According to r2SCAN+rVV10, CrTeCl in Pmmn has a bulk modulus B_0 of 32 GPa.

Experiment gives HfSi2 (Cmcm) a density of 8030 kg/m³ (C49). At the r2SCAN level, C49 HfSi2 in No. 63 shows a density of 8.03 g cm⁻³, a decomposition energy (negative if stable) of 10 meV atom⁻¹, a cohesive energy of the solid of 5.79 eV atom⁻¹ and a density of states at the Fermi level of 0.21 per eV per atom.

At the HSE06 level, Ba24Te15SO72 in P3m1 shows a calculated electronic band gap of 3.91 eV.

At the r2SCAN level, Cu3NiO6 in No. 10 shows an E_form of -0.66 eV atom⁻¹.

According to r2SCAN+rVV10, the (100) surface of TaNi3 in Pmmn (no spin) has an E_surf of 2.84 J m-2.

At the r2SCAN level, a neutral O vacancy in Bi4O3(BO3)2 in P21/c shows a ΔM_tot per vacancy of 0.00 μ_B.

At the the study of doping limits (r2SCAN, against HSE06's band edges) level, AgCuHgSe4Si in No. 82 shows a depth of the n-type pinning level below the bottom of the conduction band of 0.081 eV and an E_F − E_V at the p-type doping limit of 0.47 eV.

At the HSE06 level, AgC3N5O5 in No. 14 shows a calculated direct gap E_g^dir of 2.68 eV and a calculated E_gap with SO coupling of 2.66 eV.

At the r2SCAN level, Al3MgSc5 in No. 193 shows a Wulff shape elongation of 1.03, a flatness of the crystal's equilibrium form of 1, a percentage area of the main crystallographic form in the equilibrium habit of 47 %, a weighted surface energy γ̄ (Wulff shape) of 1.37 J m-2, a formation energy ΔE_f for a 5 nm crystallite of -0.131 eV atom⁻¹ and an equilibrium morphology sphericity of 0.95.

At the r2SCAN+rVV10 level, Cl2GeSe in No. 52 shows a density of 3.23 g cm⁻³, a decomposition energy (negative if stable) of 14 meV atom⁻¹ and a cohesive energy of the solid of 3.17 eV atom⁻¹.

According to HSE06, B-Nb2O5 in C2/c has a magnetic moment of 0.00 μB/atom.

According to r2SCAN, interstitial Br in PtO in P42/mmc has a volume change on inserting one Br atom of 27.6 Å3 and a change in total cell magnetisation on addition of one bromine atom of 0.00 μ_B.

At the G₀W₀@r2SCAN (with r2SCAN's spin-orbit coupling added) level, HgMgSe2 in No. 115 shows a calculated min. direct gap (G0W0, incl. SOC) of 1.75 eV and a calculated energy of the minimum direct gap above E_g in G₀W₀ with SO coupling of 0.00 eV.

According to r2SCAN, NiPRh in No. 129 has a density of 9.00 g cm⁻³, a decomposition energy (negative if stable) of -23 meV atom⁻¹, a cohesive energy of the solid of 5.19 eV atom⁻¹ and a density of states at the Fermi level of 0.12 per eV per atom.

According to r2SCAN, GdNi2P2 in No. 139 has an area fraction of {001} facets in the Wulff shape of 0.0 %.

According to HSE06, BaSc2Te4 in No. 62 has a calculated direct gap E_g^dir of 1.04 eV and a calculated E_gap with SO coupling of 0.78 eV.